Computed values

At the HISS level, Mn2YBiO6 in R3 (on the lattice of Mg2YBiO6) shows a net magnetization of 0.80 μB per atom.
At the LDA level, Pd5Mn in Cmmm shows a net magnetization of 0.77 μB per atom.
At the GGA-PBEsol level, Zn2Co2N in P4/mmm, tetragonal shows a net magnetization of 0.24 μB per atom.
According to HSE06, WCu5 in R32 has a net magnetization of 0.25 μB per atom.
At the r²SCAN level, MnGeF6 in P-1, triclinic shows a net magnetization of 0.00 μB per atom.
At the r²SCAN level, CuCrO2 in Cmcm (-1.5% uniaxial strain along [100]) shows a net magnetization of 0.00 μB per atom.
According to r²SCAN, Ti4N in Pm-3m, cubic (lattice parameters set to Zr4N values) has a net magnetization of 0.23 μB per atom.
According to HLE16, nickel stannate (NiSnO3) in R3c, rhombohedral (remark: not the ground state) has a net magnetization of 0.40 μB per atom.
According to LDA (VWN), Co7In in Fm-3m, cubic has a net magnetization of 1.30 μB per atom.
According to PBEsol+SOC, Ag2CdVTe4 in I-42m, tetragonal has a net magnetization of 0.13 μB per atom.
At the r²SCAN level, Mn2CoZn in P4mm, tetragonal (biaxially strained by +0.75% in the (100) plane) shows a net magnetization of 2.21 μB per atom.
According to HSE06, Be3Mn3Se4Te2 in P3m1 (remark: not the ground state) has a net magnetization of 1.25 μB per atom.
According to PBEsol+SOC, CoPt8 in I4/mmm, tetragonal has a net magnetization of 0.41 μB per atom.
According to WC, Ru2W3CN4 in P3m1, trigonal has a net magnetization of 0.05 μB per atom.
At the HSE06 level, WRuCoPt in Pmmm shows a net magnetization of 0.44 μB per atom.
According to HSE06, Ni2CuZn in C2/m, monoclinic has a net magnetization of 0.36 μB per atom.
At the r²SCAN level, ε-triiron nitride shows a net magnetization of 1.80 μB per atom. In the lab, it shows a saturation moment per atom of 1.49 μB (ε, 298 K).
According to optB86b-vdW, PbCrF6 in R-3 has a net magnetization of 0.25 μB per atom.
According to r²SCAN, TiCrSi4C6 in Pmm2, orthorhombic has a net magnetization of 0.17 μB per atom.
According to r²SCAN+rVV10, BaMn2Bi2 in I4/mmm (at 1 GPa) has a net magnetization of 0.00 μB per atom.
According to MS-B86bl, CoNi3Ag2 in P2/m, monoclinic has a net magnetization of 0.62 μB per atom.
At the LDA level, FeIr2Cd3 in P4/mmm (remark: not the ground state) shows a net magnetization of 0.46 μB per atom.
At the OFR2 level, L21 MnFe2Ga in Fm-3m, cubic (remark: not the ground state) shows a net magnetization of 0.51 μB per atom.
According to r²SCAN, Hf2Mn3Ir in R-3m, rhombohedral (biaxially strained by -3% in the (11-20) plane) (remark: not the ground state) has a net magnetization of 1.09 μB per atom.
At the HSE06 level, Eu2Co4AsP3 in Amm2, orthorhombic shows a net magnetization of 1.79 μB per atom.
According to LDA+SOC, ZrTiFeAl3 in R3m, rhombohedral has a net magnetization of 0.16 μB per atom.
According to HSE06, Mn2P in P4/nmm (remark: not the ground state) has a net magnetization of 2.94 μB per atom.
At the HSE06 level, FeAl in Imma (+3% biaxial strain in the (001) plane) (remark: doubtful: it relaxed to a cell whose proportions differ from the given one's by over 8%) shows a net magnetization of 1.28 μB per atom.
According to rVV10, WVSe3Te in P3m1, trigonal (lattice parameters set to WMoSe3Te values) has a net magnetization of 0.16 μB per atom.
According to HSE06+D3(BJ), NbVS3Te in P3m1, trigonal has a net magnetization of 0.03 μB per atom.
According to MS-PBEl, MoIr2CuAl4 in P4mm, tetragonal has a net magnetization of 0.09 μB per atom.
According to r²SCAN, Fe2CuAl3 in P4/mmm, tetragonal (under uniaxial strain of +1.5% in the [110] direction, other dimensions fixed) (remark: doubtful: the cells may be in different spin or electronic states, so their differences needn't come from the stated change) has a net magnetization of 0.59 μB per atom.